Calculated properties

Compound  Symmetry  System  Theory  Result
MgLa2Zn4Si3  C222, No. 21  Al_Zn defect (site 1 of 3), 1 in 12  r²SCAN  lattice constant a 5.981 Å; lattice constant b 5.996 Å; lattice constant c 10.75 Å; mean distance from the doped site to its 4 nearest neighbours 2.552 Å; change in volume per atom 0.329 %
NbMo  Pm-3m, No. 221  (110) surface plane, 6.8 Å film  GGA-PBEsol  density of states within about 0.2 eV of the Fermi level 1.152 states/eV per atom
La2Co2GeSi  P4mm, No. 99  Ga_Ge defect, 1 in 4  PBEsol+DMFT  largest lasting moment of a d shell in the paramagnet 0.296 μB; largest instantaneous moment of a d shell 1.432 μB
YScAgCu  -  thin (110)-oriented layer, about 10 Å thick, with La for the outermost Y  optB88-vdW  work function 3.12 eV
Ca2Ag  I4/mmm  Li substituting for Ag, 1 in 9  r²SCAN+SOC  density of states within about 0.4 eV of the Fermi level 0.815 states/eV per atom
A15 V3Au  Pm-3n  -  HSE06  density of states within about 0.4 eV of the Fermi level 0.833 states/eV per atom
Ti4AlGeC2  P-6m2, No. 187  V_Ge^{×} defect, 32-atom cell  r²SCAN  mean outward shift of the defect site's first shell of neighbours -0.003 Å; largest shift of a host atom 0.077 Å
Rb2KTcO4  I-4, No. 82  (100) surface plane, 6.3 Å film  HSE06  ionization potential 3.46 eV